{"formula": "Rh6Zn5Sb", "sg": "Immm", "xc": "DFT-r2SCAN", "interband contribution to ε2 at 3 eV": 12, "interband contribution to ε2 at 5 eV": 4.8}
{"formula": "Rh₃Si", "sg": "#62", "xc": "DFT-r2SCAN", "interband contribution to ε2 at 3 eV": 18, "interband contribution to ε2 at 5 eV": 7.5}
{"formula": "BaLaAu10", "sg": "Pmmm", "xc": "DFT-r2SCAN", "interband contribution to ε2 at 0.5 eV": 78, "interband contribution to ε2 at 0.75 eV": 38, "interband contribution to ε2 at 1 eV": 19, "interband contribution to ε2 at 1.25 eV": 13, "interband contribution to ε2 at 1.5 eV": 11, "interband contribution to ε2 at 2 eV": 9.3}
{"formula": "Nb₃Sr₂KO₉", "sg": "#164", "xc": "DFT-r2SCAN", "interband contribution to ε2 at 3 eV": 0.02, "interband contribution to ε2 at 5 eV": 3.9}
{"formula": "In₃ScCa₂", "sg": "#65", "xc": "DFT-r2SCAN", "interband contribution to ε2 at 0.5 eV": 39, "interband contribution to ε2 at 0.75 eV": 26, "interband contribution to ε2 at 1 eV": 21, "interband contribution to ε2 at 1.25 eV": 20, "interband contribution to ε2 at 1.5 eV": 21, "interband contribution to ε2 at 2 eV": 24}
{"formula": "Al₇AuSr₂", "sg": "#99", "xc": "DFT-r2SCAN", "interband contribution to ε2 at 3 eV": 19, "interband contribution to ε2 at 5 eV": 4.3}
{"formula": "Rh₈Eu₃B₆", "sg": "#69", "xc": "DFT-r2SCAN", "interband contribution to ε2 at 3 eV": 12, "interband contribution to ε2 at 5 eV": 7.4}
{"formula": "Al₁₄Ti", "sg": "#136", "xc": "DFT-r2SCAN", "interband contribution to ε2 at 3 eV": 17, "interband contribution to ε2 at 5 eV": 3.1}
{"formula": "Pa2OsSi2", "sg": "Immm", "xc": "DFT-r2SCAN", "interband contribution to ε2 at 3 eV": 15, "interband contribution to ε2 at 5 eV": 10}
{"formula": "Nb4AlC2As", "sg": "P-6m2", "xc": "DFT-r2SCAN", "interband contribution to ε2 at 3 eV": 18, "interband contribution to ε2 at 5 eV": 9.3}
{"formula": "GaCo₂Mg", "sg": "#123", "xc": "DFT-r2SCAN", "interband contribution to ε2 at 0.5 eV": 41, "interband contribution to ε2 at 0.75 eV": 21, "interband contribution to ε2 at 1 eV": 22, "interband contribution to ε2 at 1.25 eV": 22, "interband contribution to ε2 at 1.5 eV": 30, "interband contribution to ε2 at 2 eV": 20}
{"formula": "AuCuPdLa", "sg": "#160", "xc": "DFT-r2SCAN", "interband contribution to ε2 at 0.5 eV": 70, "interband contribution to ε2 at 0.75 eV": 51, "interband contribution to ε2 at 1 eV": 36, "interband contribution to ε2 at 1.25 eV": 24, "interband contribution to ε2 at 1.5 eV": 20, "interband contribution to ε2 at 2 eV": 16}
{"formula": "Y6GeAs2S3", "sg": "C2/m", "xc": "DFT-r2SCAN", "interband contribution to ε2 at 0.5 eV": 2.8, "interband contribution to ε2 at 0.75 eV": 1.2, "interband contribution to ε2 at 1 eV": 1.6, "interband contribution to ε2 at 1.25 eV": 2.1, "interband contribution to ε2 at 1.5 eV": 3.2, "interband contribution to ε2 at 2 eV": 5.6}
{"formula": "Zn₃Pt₄Ca₂Ge", "sg": "#115", "xc": "DFT-r2SCAN", "interband contribution to ε2 at 3 eV": 8.4, "interband contribution to ε2 at 5 eV": 5.3}
{"formula": "Ni₇Sc₃Si₄", "sg": "#12", "xc": "DFT-r2SCAN", "interband contribution to ε2 at 0.5 eV": 86, "interband contribution to ε2 at 0.75 eV": 52, "interband contribution to ε2 at 1 eV": 32, "interband contribution to ε2 at 1.25 eV": 26, "interband contribution to ε2 at 1.5 eV": 24, "interband contribution to ε2 at 2 eV": 21}
{"formula": "ScFe4Sn", "sg": "F-43m", "xc": "DFT-r2SCAN", "interband contribution to ε2 at 3 eV": 16, "interband contribution to ε2 at 5 eV": 7.7}
{"formula": "RuBaAs", "sg": "#129", "xc": "r²SCAN+rVV10", "interband contribution to ε2 at 3 eV": 11, "interband contribution to ε2 at 5 eV": 6.4}
{"formula": "AuSbAs₂", "sg": "#160", "xc": "DFT-r2SCAN", "interband contribution to ε2 at 0.5 eV": 126, "interband contribution to ε2 at 0.75 eV": 100, "interband contribution to ε2 at 1 eV": 60, "interband contribution to ε2 at 1.25 eV": 75, "interband contribution to ε2 at 1.5 eV": 37, "interband contribution to ε2 at 2 eV": 18}
{"formula": "In₂PtSc₃", "sg": "#65", "xc": "DFT-r2SCAN", "interband contribution to ε2 at 3 eV": 13, "interband contribution to ε2 at 5 eV": 11}
{"formula": "Co₅Mg₂SiB₂", "sg": "#127", "xc": "DFT-r2SCAN", "interband contribution to ε2 at 3 eV": 10, "interband contribution to ε2 at 5 eV": 7.5}
{"formula": "Al₂AuSc", "sg": "#63", "xc": "DFT-r2SCAN", "interband contribution to ε2 at 3 eV": 15, "interband contribution to ε2 at 5 eV": 10}
{"formula": "PtIr₅Hf₂", "sg": "#55", "xc": "DFT-r2SCAN", "interband contribution to ε2 at 3 eV": 27, "interband contribution to ε2 at 5 eV": 15}
{"formula": "Al₂GaV₅", "sg": "#139", "xc": "DFT-r2SCAN", "interband contribution to ε2 at 0.5 eV": 72, "interband contribution to ε2 at 0.75 eV": 52, "interband contribution to ε2 at 1 eV": 36, "interband contribution to ε2 at 1.25 eV": 32, "interband contribution to ε2 at 1.5 eV": 29, "interband contribution to ε2 at 2 eV": 22}
{"formula": "Co₃Ta", "sg": "#139", "xc": "DFT-r2SCAN", "interband contribution to ε2 at 0.5 eV": 39, "interband contribution to ε2 at 0.75 eV": 44, "interband contribution to ε2 at 1 eV": 36, "interband contribution to ε2 at 1.25 eV": 33, "interband contribution to ε2 at 1.5 eV": 31, "interband contribution to ε2 at 2 eV": 31}